Calculated properties

monoclinic Ga2O3(100)/cubic ZnGa2O4(100) interface by r2SCAN+rVV10 with HSE06 band edges → valence band offset E_v(Ga2O3) − E_v(ZnGa2O4) 2.01 eV, conduction band offset E_c(Ga2O3) − E_c(ZnGa2O4) 1.76 eV
Fm-3m Al(111) on F-43m GaSb(110) by r2SCAN+rVV10 (remark: this method failed a lab check: work of separation) → work of separation (WoS) 0.876 J/m²